Simulation summary

NiSe2, Br substituting for Se in a sheet, 5.56% Br; LDA; CBM depth below vacuum: 5.28 eV
MgHgZn2S4(11-20) slab (space group R3m), 3.9 Å film; HSE06; CBM depth below vacuum: 3.24 eV
Cs3TaO4 (space group I-42m), (100) surface, 12.2 Å film; HSE12s; CBM depth below vacuum: 1.31 eV
BaAg2Te2(010) slab (space group Pnma), 9.2 Å film; mBEEF; CBM depth below vacuum: 3.05 eV